Calculated properties

Task: estimate the DSH result for wurtzite AlP (space group P63mc) (+2% biaxial strain in the (0001) plane, other dimensions held).
Answer: computed direct gap E_g,dir 3.004 eV
Experiment gives unstrained AlP (zincblende, F-43m) a smallest direct gap of 3.62 eV (298 K).

Q: What does r²SCAN+SOC give for Lu2AsBi (space group R-3m)?
A: The average volume per atom is 25.9 A^3/atom.

Q: What does TASK give for B₄N₃P (space group Pm)?
A: The hole effective mass (harmonic mean over directions) is 0.272 m_0.

Q: What does HISS+SOC give for AlF₄Ga₂InO₄ (space group Amm2) (remark: doubtful)?
A: The hole effective mass (harmonic mean over directions) is 2.808 m_0.

Q: What does DFT-PBEsol give for ordered Ge₀.₅Si₃.₅C (space group R3m) (-1% biaxial strain in the (0001) plane) (remark: without LO-TO splitting)?
A: The top zone-centre optical mode is 743 cm⁻¹.

Q: What does DFT (LDA) give for RbLuSe2 (space group R-3m) (on the lattice of RbLaSe2)?
A: The computed bandgap is 2.11 eV.

Task: estimate the DFT (LDA) result for CuHfInRh (space group F4̄3m).
Answer: formation energy from the elements -0.47 eV/atom

Task: estimate the r²SCAN+D3(BJ)-ATM result for GaSiO3 (space group P-31m).
Answer: average ε_∞ 3.295, mean long-wavelength refractive index 1.815 and Δn (n_e − n_o) 0.064

Task: estimate the DFT-r2SCAN result for SrYZn₄ (space group Immm).
Answer: average volume per atom 22.1 A^3/atom

Task: estimate the DFT-HSE06 result for AsBa₄Bi₂SbZn₂ (space group Cm).
Answer: computed bandgap 0.50 eV

Task: estimate the rVV10 result for TiRh2 (space group Cmmm).
Answer: D(E) averaged from about 0.2 eV below to about 0.2 eV above E_F 0.688 states/eV per atom

Task: estimate the DFT-PBEsol result for N₄Sc₄Ti (space group I4/m) (remark: without LO-TO splitting).
Answer: top zone-centre optical mode 602 cm⁻¹

Task: estimate the MACE-MPA-0 (machine-learned potential) result for Ge₂NiSnSr (space group I4mm).
Answer: formation energy from the elements -0.43 eV/atom

Q: What does PET-OMAD-S (machine-learned potential) give for GaB3Sb2As2 (space group Cm)?
A: The average volume per atom is 17.7 A^3/atom.

Q: What does DFT-r2SCAN give for O₅SeTi₆ (space group P6̄2m) (+2% biaxial strain in the (10-10) plane)?
A: The strain energy E_s is 11.52 meV atom⁻¹ and the average in-plane stress (σ_xx + σ_yy)/2 (tensile > 0) is 8.268 GPa.

Q: What does DFT-PBEsol give for AgCuW₁₀ (space group Immm)?
A: The average volume per atom is 15.6 A^3/atom.